[r²SCAN+U shifted to the HSE06 gap] Sr3MnNb2O9 (P-3m1): long-wavelength limit of the optical refractive index n_∞ = 2.10, ε_∞ = 4.40, RI at 589 nm = 2.16, birefringence in the long-wavelength limit = 0.020, birefringence Δn at 589 nm = 0.017, direct-transition absorption onset at α = 1 × 10⁴ cm⁻¹ = 2.90 eV
[r²SCAN+rVV10 shifted to the HSE06 gap] Li3PaI2Cl6 (C2/m, monoclinic): long-wavelength limit of the optical refractive index n_∞ = 1.93, ε_∞ = 3.74, RI at 589 nm = 2.13, birefringence in the long-wavelength limit = 0.036, birefringence Δn at 589 nm = 0.123, direct-transition absorption onset at α = 1 × 10⁴ cm⁻¹ = 2.18 eV
[r²SCAN+rVV10 shifted to the HSE06 gap] C13H17NO3 (Cc, monoclinic): long-wavelength limit of the optical refractive index n_∞ = 1.65, ε_∞ = 2.72, RI at 589 nm = 1.68, birefringence in the long-wavelength limit = 0.178, birefringence Δn at 589 nm = 0.195, Abbe value = 37
[r²SCAN+rVV10 shifted to the HSE06 gap] C6H18Cl4P2Si (P2_1/c, monoclinic): long-wavelength limit of the optical refractive index n_∞ = 1.73, ε_∞ = 3.01, RI at 589 nm = 1.76, birefringence in the long-wavelength limit = 0.017, birefringence Δn at 589 nm = 0.017, Abbe value = 43
[r²SCAN shifted to the HSE06 gap] Ac2Sn2O7 (Fd-3m, cubic): long-wavelength limit of the optical refractive index n_∞ = 1.97, ε_∞ = 3.89, RI at 589 nm = 2.01, Abbe value = 36, direct-transition absorption onset at α = 1 × 10⁴ cm⁻¹ = 4.12 eV, computed absorption onset relative to the band gap = 0.22 eV
[r²SCAN shifted to the HSE06 gap] NaSrCuF6 (P312, trigonal): long-wavelength limit of the optical refractive index n_∞ = 1.50, ε_∞ = 2.25, RI at 589 nm = 1.52, birefringence in the long-wavelength limit = 0.003, birefringence Δn at 589 nm = 0.003, Abbe value = 28
[r²SCAN shifted to the HSE06 gap] Th3P4-type zirconium(IV) nitride: long-wavelength limit of the optical refractive index n_∞ = 3.18, ε_∞ = 10.1, RI at 589 nm = 3.45, direct-transition absorption onset at α = 1 × 10⁴ cm⁻¹ = 2.53 eV, computed absorption onset relative to the band gap = 0.97 eV, direct-transition absorption onset at α = 10 × 10⁴ cm⁻¹ = 3.22 eV; vs experimental value: Zr3N4 (phase not stated): refractive index 3.2
[r²SCAN+U shifted to the HSE06 gap] Li2VF4 (Imma, orthorhombic): long-wavelength limit of the optical refractive index n_∞ = 1.47, ε_∞ = 2.16, RI at 589 nm = 1.48, birefringence in the long-wavelength limit = 0.052, birefringence Δn at 589 nm = 0.059, Abbe value = 68
[r²SCAN+rVV10 shifted to the HSE06 gap] BaBeCl4 (Pnna): long-wavelength limit of the optical refractive index n_∞ = 1.71, ε_∞ = 2.92, RI at 589 nm = 1.73, birefringence in the long-wavelength limit = 0.017, birefringence Δn at 589 nm = 0.018, Abbe value = 52
[r²SCAN+U shifted to the HSE06 gap] Mg2FeTeO6 (P1): long-wavelength limit of the optical refractive index n_∞ = 1.91, ε_∞ = 3.65, RI at 589 nm = 1.97, birefringence in the long-wavelength limit = 0.027, birefringence Δn at 589 nm = 0.065, direct-transition absorption onset at α = 1 × 10⁴ cm⁻¹ = 2.96 eV
[r²SCAN shifted to the HSE06 gap] Li6Ti2O7 (P-1, triclinic): long-wavelength limit of the optical refractive index n_∞ = 1.94, ε_∞ = 3.76, RI at 589 nm = 1.99, birefringence in the long-wavelength limit = 0.054, birefringence Δn at 589 nm = 0.057, Abbe value = 29
[r²SCAN shifted to the HSE06 gap] KTeO2Br (P2_1/m, monoclinic): long-wavelength limit of the optical refractive index n_∞ = 1.93, ε_∞ = 3.73, RI at 589 nm = 2.00, birefringence in the long-wavelength limit = 0.195, birefringence Δn at 589 nm = 0.235, Abbe value = 17
[r²SCAN+rVV10 shifted to the HSE06 gap] CsSrNpCl6 (P-31c, trigonal): long-wavelength limit of the optical refractive index n_∞ = 1.59, ε_∞ = 2.53, RI at 589 nm = 1.61, birefringence in the long-wavelength limit = 0.027, birefringence Δn at 589 nm = 0.031, Abbe value = 44
[r²SCAN+rVV10 shifted to the HSE06 gap] Tl2PbI2Br2 (I4/mmm): long-wavelength limit of the optical refractive index n_∞ = 2.31, ε_∞ = 5.33, RI at 589 nm = 2.53, birefringence in the long-wavelength limit = 0.242, birefringence Δn at 589 nm = 0.291, direct-transition absorption onset at α = 1 × 10⁴ cm⁻¹ = 2.55 eV
[r²SCAN+U+rVV10 shifted to the HSE06 gap] MgNiF6 (R-3m, rhombohedral): long-wavelength limit of the optical refractive index n_∞ = 1.65, ε_∞ = 2.72, RI at 589 nm = 1.70, birefringence in the long-wavelength limit = 0.124, birefringence Δn at 589 nm = 0.141, Abbe value = 17
[r²SCAN+rVV10 shifted to the HSE06 gap] MgGa2Te2Se2 (C2): long-wavelength limit of the optical refractive index n_∞ = 2.64, ε_∞ = 6.97, RI at 589 nm = 2.92, birefringence in the long-wavelength limit = 0.049, birefringence Δn at 589 nm = 0.097, direct-transition absorption onset at α = 1 × 10⁴ cm⁻¹ = 2.61 eV
[r²SCAN shifted to the HSE06 gap] K2AgGa3F12 (R-3m, rhombohedral): long-wavelength limit of the optical refractive index n_∞ = 1.44, ε_∞ = 2.07, RI at 589 nm = 1.45, birefringence in the long-wavelength limit = 0.013, birefringence Δn at 589 nm = 0.013, Abbe value = 88
[r²SCAN+rVV10 shifted to the HSE06 gap] C30H39N3O7 (P1): long-wavelength limit of the optical refractive index n_∞ = 1.64, ε_∞ = 2.68, RI at 589 nm = 1.66, birefringence in the long-wavelength limit = 0.127, birefringence Δn at 589 nm = 0.139, Abbe value = 40
[r²SCAN shifted to the HSE06 gap] Ra2ScNpO6 (Fm-3m, cubic): long-wavelength limit of the optical refractive index n_∞ = 2.04, ε_∞ = 4.15, RI at 589 nm = 2.08, Abbe value = 32, direct-transition absorption onset at α = 1 × 10⁴ cm⁻¹ = 3.40 eV, computed absorption onset relative to the band gap = 0.42 eV
[r²SCAN shifted to the HSE06 gap] Sr4Mg3F14 (P-62m, hexagonal): long-wavelength limit of the optical refractive index n_∞ = 1.45, ε_∞ = 2.11, RI at 589 nm = 1.46, birefringence in the long-wavelength limit = 0.005, birefringence Δn at 589 nm = 0.005, Abbe value = 110
[r²SCAN+rVV10 shifted to the HSE06 gap] RbLaSiSe4 (P2_1/m, monoclinic): long-wavelength limit of the optical refractive index n_∞ = 2.31, ε_∞ = 5.36, RI at 589 nm = 2.45, birefringence in the long-wavelength limit = 0.091, birefringence Δn at 589 nm = 0.122, Abbe value = 13
[r²SCAN+rVV10 shifted to the HSE06 gap] C4H12BrP (P63mc): long-wavelength limit of the optical refractive index n_∞ = 1.58, ε_∞ = 2.49, RI at 589 nm = 1.60, birefringence in the long-wavelength limit = 0.008, birefringence Δn at 589 nm = 0.008, Abbe value = 45
[r²SCAN shifted to the HSE06 gap] LiTlIrF6 (C2/c, monoclinic): long-wavelength limit of the optical refractive index n_∞ = 1.67, ε_∞ = 2.80, RI at 589 nm = 1.90, birefringence in the long-wavelength limit = 0.076, birefringence Δn at 589 nm = 0.331, direct-transition absorption onset at α = 1 × 10⁴ cm⁻¹ = 2.07 eV
[r²SCAN shifted to the HSE06 gap + spin-orbit coupling] CsAg2BiS3 (P2_1/c, monoclinic): long-wavelength limit of the optical refractive index n_∞ = 2.90, ε_∞ = 8.40, RI at 589 nm = 3.40, birefringence in the long-wavelength limit = 0.167, birefringence Δn at 589 nm = 0.440, direct-transition absorption onset at α = 1 × 10⁴ cm⁻¹ = 1.64 eV
[r²SCAN shifted to the HSE06 gap] FeP4 (C2/c): long-wavelength limit of the optical refractive index n_∞ = 3.78, ε_∞ = 14.3, RI at 589 nm = 4.53, birefringence in the long-wavelength limit = 0.120, birefringence Δn at 589 nm = 0.292, direct-transition absorption onset at α = 1 × 10⁴ cm⁻¹ = 1.81 eV
[r²SCAN shifted to the HSE06 gap] DyY3V4O16 (C222, orthorhombic): long-wavelength limit of the optical refractive index n_∞ = 2.03, ε_∞ = 4.11, RI at 589 nm = 2.08, birefringence in the long-wavelength limit = 0.168, birefringence Δn at 589 nm = 0.183, Abbe value = 28
[r²SCAN shifted to the HSE06 gap] GdTbO2S (P3m1, trigonal): long-wavelength limit of the optical refractive index n_∞ = 2.18, ε_∞ = 4.75, RI at 589 nm = 2.24, birefringence in the long-wavelength limit = 0.004, birefringence Δn at 589 nm = 0.003, Abbe value = 29
[r²SCAN shifted to the HSE06 gap] Na2CuScF7 (Pnma, orthorhombic): long-wavelength limit of the optical refractive index n_∞ = 1.43, ε_∞ = 2.04, RI at 589 nm = 1.44, birefringence in the long-wavelength limit = 0.020, birefringence Δn at 589 nm = 0.023, Abbe value = 75
[r²SCAN shifted to the HSE06 gap] Rb3DyTa2O8 (P-3m1, trigonal): long-wavelength limit of the optical refractive index n_∞ = 1.75, ε_∞ = 3.07, RI at 589 nm = 1.78, birefringence in the long-wavelength limit = 0.052, birefringence Δn at 589 nm = 0.055, Abbe value = 45
[r²SCAN shifted to the HSE06 gap] MgPdF6 (R-3, rhombohedral): long-wavelength limit of the optical refractive index n_∞ = 1.71, ε_∞ = 2.92, RI at 589 nm = 1.75, birefringence in the long-wavelength limit = 0.018, birefringence Δn at 589 nm = 0.021, Abbe value = 26
[r²SCAN+rVV10 shifted to the HSE06 gap] Rb2HfBr4Cl2 (C2/m, monoclinic): long-wavelength limit of the optical refractive index n_∞ = 1.84, ε_∞ = 3.38, RI at 589 nm = 1.88, birefringence in the long-wavelength limit = 0.040, birefringence Δn at 589 nm = 0.048, Abbe value = 25
[r²SCAN+U shifted to the HSE06 gap] AgCoTeO6 (Cc): long-wavelength limit of the optical refractive index n_∞ = 2.83, ε_∞ = 8.00, RI at 589 nm = 3.43, birefringence in the long-wavelength limit = 0.431, birefringence Δn at 589 nm = 0.972, direct-transition absorption onset at α = 1 × 10⁴ cm⁻¹ = 1.74 eV